{"compound": "3C-SiC(001)-2x1, H-covered except at the site", "system": "reaction SiH3Cl(g) → SiH3* + Cl* (dissociative adsorption) at the two atoms of one dimer (bare Si and bare Si), cell cross-section 1.52 nm² parallel to the surface", "method": "r2SCAN+rVV10", "ZPE correction to the adsorption energy of the unreacted adsorbed state [eV]": 0.04, "zero-point vibrational energy (ZPVE) correction to the reaction energy of the product relative to the separated reactants [eV]": 0.07}
{"compound": "amorphous In-Zn oxide (In:Zn = 1:2)", "system": "Zn atom (bonded to 4 O; 3.64 Å from the defect) at interstitial H (charge +1; as a hydroxyl; nearest metals Zn at 2.4 Å, Zn at 2.5 Å, Zn at 2.6 Å, Zn at 2.7 Å and In at 2.7 Å)", "method": "r2SCAN", "remark": "not checked against measurements; a learned potential made the glass; without the cell's charged background, about 0.2 eV higher per unit of positive charge; with the core hole its sign may differ", "initial-state contribution to the Zn 1s binding energy shift from the average over Zn atoms in the defect-free film [eV]": -0.19, "change in the atom's initial-state Zn 1s binding energy on introducing the defect [eV]": 0.01}
{"compound": "α-cristobalite SiO₂(101) surface with 4.9 single silanol groups per nm²", "system": "band of the O-C stretch of CH3 bonded to O (the 3rd highest in wavenumber of 3 such; one mode per cell) at the reacting site before the step O-Hf(OMe)3* + H2S → O-Hf(OMe)2(SH)* + MeOH (earlier: Hf(OMe)4 monomer binds at O-H and loses OMe as MeOH), cell covering 1.6 square nanometres", "method": "r2SCAN+rVV10", "remark": "such values missed their lab check in r2SCAN+rVV10", "ν̃_harm [cm^-1]": 1066, "vibrational wavenumber in the harmonic approximation with hydrogen exchanged for deuterium [cm^-1]": 1047}
{"compound": "bare Si₀.₅Ge₀.₅(100) slab with surface dimers buckled in a p(2 × 2) pattern", "system": "I atom (bonded to Si) of intact adsorbed SiH2I2, coverage = 0.82/nm2", "method": "r2SCAN ΔSCF on r2SCAN+rVV10 geometries", "remark": "its lab check passed, but had no case like this; one random arrangement of the alloy; at best metastable, as a reacted form is lower; less sure, as electrons probably drifted into a level that the hole pulls down", "E_B(I 3d5/2) (adsorbate-free surface E_vac = 0, calibrated to one experimental line) [eV]": 625.70}